Crystal; Case; Theory; Remark; Result
the aqueous cleavage of the Si-Si bond of SiH2(OH)-SiH2OH (a cluster model of silicon) by HF2⁻; 3 further explicit waters, etchant at 1 mol/L, associative path; ωB97M-V/SMD//B3LYP-D4; "this method missed its lab check; in ωB97M-V/SMD it lies below a neighboring minimum, so is no barrier from that side"; Gibbs energy of the third transition state relative to the separated reactants (2 H transfers, 25 °C) 50.3 kJ/mol
amorphous Al2O3 with 7.2 F per nm²; top Al atom (originally bonded to 2 O and 2 F) carrying 3 HCOO (the surface has 3 F fewer), 1.11 nm² cell; r2SCAN+rVV10; "one patch of a glass that a learned potential made; the surface is metastable, as it has a lower form"; "Bader charge of the Al atom 2.62 e; total Bader charge of the ligands -2.64 e; outward displacement of the Al atom 0.55 Å; length of the Al atom's shortest bond to the surface 1.83 Å; number of the Al atom's remaining bonds to the surface 2"
clean Si0.5Ge0.5(001)-(2×1); reaction SiH3CH3(g) → SiH2CH3* + H* (dissociative adsorption) at the two atoms of one dimer (bare Si and bare Si), lateral cell area of 2.46 nm²; HSE06-D3(BJ)//r2SCAN+rVV10; "not checked against measurements; one random arrangement of the alloy"; "adsorption energy before reaction (negative if bound) -0.61 eV; reaction energy (from the separated reactants to the product) -2.33 eV"
solid C4H11ClSi (SMILES C[Si](C)(C)CCl); molecular crystal, space group Pna21, 4 formula units per primitive cell; r2SCAN-D4//rev-vdW-DF2; the same calculation in rev-vdW-DF2 missed its lab check on differences between like compounds; "static sublimation energy (no vibrations) 53.7 kJ/mol; sublimation enthalpy at 298 K 48.8 kJ/mol; D4 dispersion part of the static sublimation energy 31.8 kJ/mol"
Ta(N(CH3)2)5* → Ta(N(CH3)2)4* + N(CH3)2* on the Al-terminated Al3Ta(110) surface; -; RPBE//rev-vdW-DF2; this method puts whole depositions too far uphill; reaction energy (each species adsorbed separately) -0.67 eV
otherwise H-covered Si(110); band of the antisymmetric stretch of H bonded to two Si (one mode per cell) at the reacting site after the step SiH2CH3* → SiH* + CH4(g) (at two bonded surface atoms (Si-SiH2CH3 and Si-H)), 1.3 nm² cell; r2SCAN+rVV10; the product may have lower forms; "harmonic wavenumber 1567 cm-1; harmonic wavenumber with D in place of H 1108 cm-1"
non-crystalline Ga2O3; "O atom (bonded to 3 Ga; 3.63 Å from the defect) at an O vacancy (charge +2; the missing O was bonded to 3 Ga; nearest metals Ga at 2.2 Å, Ga at 2.4 Å, Ga at 2.7 Å, Ga at 3.4 Å and Ga at 3.5 Å)"; r2SCAN; "not checked against measurements; a learned potential made the glass; without the cell's charged background, about 0.2 eV higher per unit of positive charge; with the core hole its sign may differ"; "initial-state O 1s binding-energy shift (relative to its element's mean in the defect-free film) 0.07 eV; initial-state O 1s binding-energy shift (relative to the same atom without the defect) 0.11 eV"
clean ruthenium (0001) surface; "reaction TiCl4 → TiCl4* (between the inhibitors) at a full inhibitor layer of bis(dimethylamino)dimethylsilane (bound by SiMe2(NMe2)2 → SiC6H17N2* + ½ H2; 1.9 per nm²), slab cell with a surface area of 1.57 nm²"; rev-vdW-DF2//r2SCAN+rVV10; "not checked against measurements; other bonds change too; the inhibitors move aside, over an unknown barrier"; reaction energy (from the separated reactants to the adsorbed products) -1.88 eV
4H-CSi; C-site B neighboring C-site F, 4H polytype, charge 0, on the C site with 4 Si at 1.89 Å, atom: Si with 2 C at 1.88 Å and 1 B at 1.97 Å, 2.0 Å from the defect; PBEsol ΔSCF on r2SCAN geometries; "such values missed their lab check; the frozen core may make Si's shifts 10 to 20% too large"; "core-level Si 2p binding-energy shift (relative to the same site in the perfect crystal) -0.98 eV; core-level Si 2p binding-energy shift (relative to the mean over Si's sites in the perfect crystal) -0.95 eV"
amorphous SiO2 with 4.1×10¹⁴ OH/cm²; "reaction O-H* + Hf(NMe2)4 → O-Hf(NMe2)3* + HNMe2 (Hf(NMe2)4 = tetrakis(dimethylamido)hafnium) at a full inhibitor layer of trimethoxy(propyl)silane (bound by Si(nPr)(OMe)3 + H* → SiC5H13O2* + CH4O; 2.8 per nm²), slab cell with a surface area of 1.45 nm²"; HSE06-D3(BJ)//r2SCAN+rVV10; "not checked against measurements; from a constrained structure, not a true saddle; one patch of a glass that a learned potential made; the slab has a lower form"; "transition-state energy (relative to the separated reactants) 1.92 eV; activation barrier (from the adsorbed state) 2.64 eV"
gaseous YCl2Br⁺; doublet, cation of: bromodichloroyttrium; ωB97X-D3(BJ); -; "harmonic wavenumber (mode 1 of 6 in ascending order) 46 cm-1; harmonic wavenumber (mode 2 of 6 in ascending order) 67 cm-1; harmonic wavenumber (mode 3 of 6 in ascending order) 165 cm-1; harmonic wavenumber (mode 4 of 6 in ascending order) 211 cm-1; harmonic wavenumber (mode 5 of 6 in ascending order) 355 cm-1; harmonic wavenumber (mode 6 of 6 in ascending order) 435 cm-1"
outward diffusion of N at the Si-terminated MnP-type RhSi(011) surface; axes b < a < c, 1.3 N atoms/nm², from its most stable site 2.15 to 4.3 Å deep to that up to 2.15 Å deep; RPBE + harmonic transition-state theory on rescaled rev-vdW-DF2 geometries and vibrations; "not checked against measurements; a whole plane shifted sideways, so it may depend on the slab's size"; "log10 of the rate constant in s⁻¹ (200 °C) 2.1; log10 of the rate constant in s⁻¹ (300 °C) 4.1; log10 of the rate constant in s⁻¹ (400 °C) 5.4"